tetragonal InAlP₂ in P4̄m2 | PBE+D3 (remark: doubtful: it includes the strain energy of another functional's geometry) | alloy formation enthalpy from the F4̄3m parent compounds InP and AlP -41.52 meV atom⁻¹